r2SCAN+D3(BJ) predicts that Ga-site Sn (Sn_Ga) (next to 4 Sb) in Ga₅PSb₄ (space group #82) (1 in 20) (remark: doubtful) has a ΔE_sub of 1.1 eV.